Calculated properties

With PBEsol, we obtain for gallium orthoniobate (GaNbO<sub>4</sub>) (F-43m, #216) ([110] axis strained uniaxially by -0.75%) (remark: without LO-TO splitting) a top optical phonon of 1015 cm-1.
Calculations on IrPdGeSi (P4mm, #99) with HSE06 yield a volume of 14.9 Å³/atom.
With r2SCAN, we obtain for MgBe2SeS2 (Cc) (+1.2% uniaxial strain along [001]) a calculated smallest direct gap of 3.535 eV.
With r2SCAN, we obtain for CuLaGe (P-6m2, #187) a density of 6.905 g/cm³, a mean distance to the nearest neighbour of 2.712 Å, a lattice constant a of 4.239 Å, a lattice constant c of 4.251 Å and a mean distance from the La site to its 12 nearest neighbours of 3.241 Å.
Calculations on Hg<sub>3</sub>Zn<sub>3</sub>SeTe<sub>5</sub> (Pmm2, #25) with PET-OMat-S+D3(BJ) (machine-learned potential) (remark: without LO-TO splitting) yield a top optical phonon of 190 cm-1.
Calculations on VMo<sub>4</sub>TaC<sub>3</sub> (P3m1, #156) with PET-OMat-S (machine-learned potential) yield a volume of 12.5 Å³/atom.
Calculations on stannite SnCdCu<sub>2</sub>Te<sub>4</sub> (under uniaxial strain of +2.25% in the [100] direction, other dimensions fixed) with LDA yield an energy relative to the unstrained cell of 3.036 meV/atom and a uniaxial stress, positive in tension of 1.606 GPa.
Calculations on Ga<sub>5</sub>PAs<sub>3</sub>Sb (R3m, #160) ([11-20] axis strained uniaxially by +2.25%) with GFN1-xTB (tight binding) yield an energy relative to the unstrained cell of 2.621 meV/atom and a uniaxial stress, positive in tension of 1.552 GPa.